Within r²SCAN, a Co substitutional on Al in monoclinic WAlO4 [C2/m] (x_Co = 25%) is found to have a cell parameter a of 9.163 Å, a unit cell dimension b of 5.780 Å, a cell length c of 4.572 Å, a ⟨d⟩ from the doped site to its 6 NNs of 2.004 Å and a per-atom volume change ΔV/V0 of 1.887 %. Within N12, an O substitutional on P (site 2 of 6) in trigonal GaB5P6 [P3m1] (x_O = 5.56%) is found to have a density of states N(E) averaged over approximately EF ± 0.4 eV of 0.088 states/eV per atom. An Ag substitutional on Ti in tetragonal TiW7 [P-4m2] (1 of 4 replaced) was studied in PBEsol, where its ΔE_sub equals 2.8 eV. Within HSEsol, a neutral vacancy on the Fe sublattice in rhombohedral Zr2FeAl3 [R-3m] (24-atom host supercell) is found to have a density of states N(E) averaged over approximately EF ± 0.4 eV of 0.477 states/eV per atom, a spin polarization near the Fermi level of 16.93 %, a total spin moment per cell of 6.64 μB and a max. atomic spin moment ms of 3.079 μB. trigonal Y3Ag2Al [P-3m1] was studied in PBEsol, where its bulk elastic modulus equals 73 GPa. A (11-20) film of Fe3CoNi (about 7 Å thick, with Ru for the outermost Fe) was studied in PBEsol (remark: doubtful), where its vacuum work function equals 4.6 eV. Within PBEsol+SOC, the (010) facet of monoclinic La2CoPtO6 [P21/c] (film 5.8 angstroms in thickness) is found to have a surface energy σ of 0.9 J m-2. Si substituting for Al (14-fold site) in NpFe4Al8 [I4/mmm] (6.25% Si) was studied in LDA, where its density of states N(E) averaged over approximately EF ± 0.4 eV equals 1.229 states/eV per atom, its spin polarization near the Fermi level equals 10.69 %, its total spin moment per cell equals 12.25 μB and its max. atomic spin moment ms equals 3.283 μB. The (100) facet of tetragonal BaAgCuSb2 [P4/nmm] (film 4.7 angstroms in thickness) was studied in HSE06, where its calculated energy gap equals 0.0 eV. The (101) facet of tetragonal LuPb2 [I4/mmm] (film 10.9 angstroms in thickness) was studied in PET-MAD-S 1.6 (machine-learned potential), where its surface energy σ equals 0.6 J m-2. Within LDA, a Pb substitutional on vanadium (site 2 of 2) in orthorhombic V2TiMoS8 [Pmm2] (1 of 4 replaced) (remark: doubtful: it includes the strain energy of another functional's geometry) is found to have a ΔE_sub of 5.9 eV. Within HSEsol, cubic MnRhTe [F-43m] is found to have a calculated energy gap of 0.0 eV.